crystal & case & theory & remark & result \\
\hline
a-InGaZnO$_4$ (cooling rate 270 K/ps) & Zn atom (bonded to 4 O at 1.87 to 2.13 Å), pristine structure from quench run 5 & r2SCAN with semicore states & such values missed their lab check; a learned potential made the glass & ⁶⁷Zn quadrupole coupling C_Q (eQV_zz/h) 26.3 MHz \\
amorphous In-Zn oxide (In:Zn = 1:3) & Zn atom (bonded to 4 O; 3.59 Å from the defect) at interstitial H (charge +1; as a hydroxyl; nearest metals Zn at 2.5 Å, Zn at 2.5 Å, Zn at 2.6 Å, Zn at 2.6 Å and Zn at 2.6 Å) & LAK on r2SCAN geometries & such values missed their lab check; a learned potential made the glass; includes a lasting rearrangement of the glass & ⁶⁷Zn quadrupole coupling C_Q (eQV_zz/h) 24.1 MHz \\
amorphous In-Ga-Zn oxide (In:Ga:Zn = 1:1:2) & Zn atom (bonded to 3 O; to 4 O without the defect; 2.57 Å from the defect) at an O vacancy holding one H (charge -1; as H on metal; the missing O was bonded to 2 In and 2 Zn; nearest metals In at 1.7 Å, Zn at 1.9 Å, Zn at 2.0 Å, Zn at 2.6 Å and Zn at 3.3 Å) & DFT (r2SCAN) & such values missed their lab check; a learned potential made the glass; it may ionize in a larger cell; metals trap two of the electrons, and in HSE06 such forms are almost never as stable as charge +1; includes a lasting rearrangement of the glass & ⁶⁷Zn quadrupole coupling C_Q (eQV_zz/h) 56.0 MHz; electric-field-gradient (EFG) asymmetry η 0.16 \\
amorphous InGaZnO_x (In/Ga/Zn molar ratio 3/1/1) & Zn atom (bonded to 5 O at 1.94 to 2.21 Å), pristine structure from quench run 2 & DFT (r2SCAN) & such values missed their lab check; a learned potential made the glass & ⁶⁷Zn quadrupole coupling C_Q (eQV_zz/h) -13.9 MHz; electric-field-gradient (EFG) asymmetry η 0.64 \\
amorphous In-Ga-Zn oxide (In:Ga:Zn = 1:3:6) & Zn atom (bonded to 4 O; 3.47 Å from the defect) at an O vacancy holding one H (charge +1; as H on metal; the missing O was bonded to 1 Ga and 3 Zn; nearest metals Zn at 1.8 Å, Zn at 1.9 Å, Zn at 2.3 Å, Ga at 2.8 Å and Zn at 3.3 Å) & DFT (r2SCAN) & such values missed their lab check; a learned potential made the glass & ⁶⁷Zn quadrupole coupling C_Q (eQV_zz/h) 19.4 MHz; electric-field-gradient (EFG) asymmetry η 0.89 \\
amorphous InGaZnO_x (In/Ga/Zn molar ratio 5/1/3) & Zn atom (bonded to 4 O; 3.26 Å from the defect) at interstitial H (charge +1; as a hydroxyl; nearest metals In at 2.5 Å, In at 2.7 Å, Zn at 2.8 Å, In at 2.9 Å and In at 3.0 Å) & HSE06 on r2SCAN geometries & such values missed their lab check; a learned potential made the glass & ⁶⁷Zn quadrupole coupling C_Q (eQV_zz/h) 15.9 MHz \\
amorphous InGaZnO_x (In/Ga/Zn molar ratio 1/1/4) & Zn atom (bonded to 4 O; 3.85 Å from the defect) at interstitial H (charge -1; as H on metal; nearest metals In at 1.8 Å, Ga at 2.4 Å, Zn at 2.6 Å, Zn at 2.7 Å and Ga at 3.3 Å) & HSE06 on r2SCAN geometries & such values missed their lab check; a learned potential made the glass; usually not the lowest form at this charge & ⁶⁷Zn quadrupole coupling C_Q (eQV_zz/h) -21.3 MHz \\